Computed values

| compound | case | method | remark | result |
|---|---|---|---|---|
| cerium-doped Zn$_{2}$SnO$_{4}$ (P$_{4122}$) (Ce on 3.12% of Zn sites, 7.7 × 10²⁰ Ce atoms per cm³) | periodic neutral impurity centers, 4 O in the first coordination shell, pristine r2SCAN lattice vectors, non-SOC calculation | TASK on r2SCAN geometries | not checked against measurements; the relaxation didn't fully converge | doped-to-undoped band velocity ratio at the Fermi surface, corrected for supercell band folding 0.98; Bloch spectral weight of the unfolded band at the Fermi level E$_{F}$ 95 %; Ce-derived fraction of the band at the Fermi level E$_{F}$ 1.3 %; site-projected band weight at the Fermi surface (replaced atom, before doping) 1.0 % |
| bare Au(111) surface | ordered monolayer of the carboxylic acid C8H8O2 (R-COOH → RCOO* + ½ H2, R = benzyl), surface density 3.43 molecules per nm², 1 in each cell | r2SCAN+rVV10 on rev-vdW-DF2 geometries | this kind of calculation missed its lab check; such changes were mostly too negative; without the herringbone reconstruction | coating-induced work function change -0.56 eV |